DFT results

Q: What does r²SCAN give for CsGe [I41/acd]?
A: The hole effective mass in the ab plane is 1.6 m0 and the effective hole mass along the crystallographic c axis is 1.5 m0.

Task: estimate the r²SCAN result for CaCdPH [P63mc].
Answer: hole effective mass in the ab plane 0.73 m0 and effective hole mass along the crystallographic c axis 0.52 m0

Q: What does r²SCAN give for FrOH·H2O [Amm2]?
A: The hole mass along the a-axis is 2.6 m0, the hole effective mass along the b axis is 3.4 m0 and the effective hole mass along the crystallographic c axis is 3.5 m0.

Q: What does r2SCAN+rVV10 give for K3ScCl6 [P21/c]?
A: The effective hole mass along the crystallographic c axis is 2.8 m0 and the hole effective mass along the b axis is 6.5 m0.